Calculated properties

| formula | space group | system | theory | remark | result |
|---|---|---|---|---|---|
| C10H24Cu2N4O8 | P-1 | - | rVV10 | not the ground state | lowest optical phonon frequency at Γ (imaginary shown as negative) 57.26 1/cm |
| Pb4Mg2Se5Te | P-3m1 | - | PET-OMat-S (machine-learned potential) | - | bulk modulus 47 GPa |
| SrAgAs | No. 194 | - | r2SCAN meta-GGA | - | Hill-averaged shear modulus G_H 34.73 GPa; E_Hill 86.04 GPa; structural energy difference relative to the P-6m2 form -50.89 meV per atom; Poisson's ratio from the Hill-averaged bulk and shear moduli 0.239; speed of sound (longitudinal, polycrystalline) 4.104 km s⁻¹; polycrystalline transverse sound velocity 2.404 km s⁻¹ |
| Tb2O3 | P-3m1 | +2% biaxial strain in the (0001) plane | SevenNet-0 (machine-learned potential) | - | total energy per atom referenced to zero strain 8.582 meV per atom; mean biaxial stress (tension positive) 4.769 GPa |